{"compound": "gas-phase reaction [Mg(NH2)2]2 → 2 Mg(NH2)2", "method": "a collision-limit estimate on CCSD(T)//PBE0-D3(BJ)", "remark": "not checked against measurements", "log10 k∞ (s⁻¹), upper bound, 200 °C": -9.7, "log10 k∞ (s⁻¹), upper bound, 300 °C": -4.7, "log10 k∞ (s⁻¹), upper bound, 400 °C": -1.2}
{"compound": "the gas-phase reaction Ba(MeCp)2 → Ba(MeCp) + MeCp", "method": "a collision-limit estimate on CCSD(T)//PBE0-D3(BJ)", "remark": "not checked against measurements", "log10 k∞ (s⁻¹), upper bound, 200 °C": -19.8, "log10 k∞ (s⁻¹), upper bound, 300 °C": -12.9, "log10 k∞ (s⁻¹), upper bound, 400 °C": -8.0}
{"compound": "gas-phase reaction MgCp(NCO) → MgCp + NCO", "method": "a collision-limit estimate on ωB97M-V//PBE0-D3(BJ)", "remark": "not checked against measurements", "log10 k∞ (s⁻¹), upper bound, 200 °C": -34.5, "log10 k∞ (s⁻¹), upper bound, 300 °C": -25.3, "log10 k∞ (s⁻¹), upper bound, 400 °C": -18.8}
{"compound": "the gas-phase reaction HfCl4(NH3) → HfCl4 + NH3", "method": "a collision-limit estimate on r2SCAN-D4//PBE0-D3(BJ)", "remark": "not checked against measurements", "log10 k∞ (s⁻¹), upper bound, 200 °C": 6.8, "log10 k∞ (s⁻¹), upper bound, 300 °C": 8.6, "log10 k∞ (s⁻¹), upper bound, 400 °C": 9.8}
{"compound": "gas-phase reaction TiCp(NMe2)3 → Ti(NMe2)3 + Cp", "method": "a collision-limit estimate on r2SCAN-D4//PBE0-D3(BJ)", "remark": "not checked against measurements", "log10 k∞ (s⁻¹), upper bound, 200 °C": -15.8, "log10 k∞ (s⁻¹), upper bound, 300 °C": -9.5, "log10 k∞ (s⁻¹), upper bound, 400 °C": -5.0}
{"compound": "gas-phase reaction SiCpCl3 → SiCl3 + Cp", "method": "a collision-limit estimate on r2SCAN-D4//PBE0-D3(BJ)", "remark": "not checked against measurements", "log10 k∞ (s⁻¹), upper bound, 200 °C": -11.5, "log10 k∞ (s⁻¹), upper bound, 300 °C": -6.0, "log10 k∞ (s⁻¹), upper bound, 400 °C": -2.1}
{"compound": "gas-phase reaction Ti(MeCp)(OMe)3 → Ti(MeCp)(OMe)2 + OMe", "method": "a collision-limit estimate on r2SCAN-D4//PBE0-D3(BJ)", "remark": "not checked against measurements", "log10 k∞ (s⁻¹), upper bound, 200 °C": -20.0, "log10 k∞ (s⁻¹), upper bound, 300 °C": -13.1, "log10 k∞ (s⁻¹), upper bound, 400 °C": -8.2}
{"compound": "gas-phase reaction Zr(OMe)4(NHMe2) → Zr(OMe)4 + HNMe2", "method": "a collision-limit estimate on PBE0-D3(BJ)", "remark": "not checked against measurements", "log10 k∞ (s⁻¹), upper bound, 200 °C": 10.5, "log10 k∞ (s⁻¹), upper bound, 300 °C": 11.7, "log10 k∞ (s⁻¹), upper bound, 400 °C": 12.5}